DFT results

ScCu4In (space group F-43m), Zn_Cu, 1 in 16
functional: DFT-PBEsol
D(E) averaged from about 0.4 eV below to about 0.4 eV above EF: 0.320 states/eV per atom

Pd16Se7 (space group I-43m), Pt substituting for Pd (6-fold site), 1 in 32
functional: r²SCAN+rVV10
D(E) averaged from about 0.4 eV below to about 0.4 eV above EF: 0.566 states/eV per atom

NbMoNi14 (space group P4/mmm)
functional: DFT-r2SCAN
D(E) averaged from about 0.4 eV below to about 0.4 eV above EF: 0.994 states/eV per atom
spin polarisation in the vicinity of the Fermi level: -51.72 %
largest local magnetic moment (spin contribution): 0.780 μB

Pt3Ag5 (space group P4/mmm)
functional: DFT-PBEsol
remark: doubtful
D(E) averaged from about 0.4 eV below to about 0.4 eV above EF: 0.729 states/eV per atom

Ta2MoS5Se, neutral V_Se in a sheet, 36-atom cell
functional: GAM
D(E) averaged from about 0.4 eV below to about 0.4 eV above EF: 0.460 states/eV per atom

CaTaGe (space group P4/nmm)
functional: optB88-vdW
D(E) averaged from about 0.4 eV below to about 0.4 eV above EF: 0.600 states/eV per atom

Y7Co2Te2 (space group Imm2)
functional: DFT-HSE06
D(E) averaged from about 0.4 eV below to about 0.4 eV above EF: 0.633 states/eV per atom

UOS (uranium(IV) oxysulfide) (space group P4/nmm)
functional: DFT-r2SCAN
remark: doubtful
D(E) averaged from about 0.4 eV below to about 0.4 eV above EF: 0.468 states/eV per atom
spin polarisation in the vicinity of the Fermi level: 92.54 %